* a-In-Zn-O (In:Zn = 2:1) containing an H_i defect, 168-atom sample no. 7, Fermi level at the conduction band minimum, against ½H2: HISS (remark: a learned potential made the glass; the activation energy is too high, to judge by measurements; the highest saddle's energy is only estimated) formation plus migration energy for long-range diffusion, from the lowest-energy site, charge state +1 0.25 eV